First-principles data

crystal & space group & method & remark & energy of mixing from Sc2BiO2 and In2BiO2 in the I4/mmm structure [meV/atom] \\
\hline
Sc3InBi2O4 & Amm2 & MACE-MPA-0 (machine-learned potential) & doubtful: the cell and its end members may not have kept one structure & 21.47 \\